Simulation summary

Task: estimate the r²SCAN+D3(BJ)-ATM result for Sc4CdCu2Zn [R-3m] (+1.5% biaxial strain in the (0001) plane, other dimensions held).
Answer: N(E) within ~0.2 eV of E_F 0.720 states/eV per atom, ΔE vs. the undeformed cell 5.442 meV per atom and mean biaxial stress (tension positive) 3.047 GPa

Q: What does r2SCAN give for HfO2 [#205] (remark: doubtful: two programs disagree under PBEsol)?
A: The avg. NN distance r_NN is 2.097 Å, the unit cell dimension a is 5.136 Å and the ⟨d_NN⟩ (Hf site, 6-fold coordination) is 2.097 Å.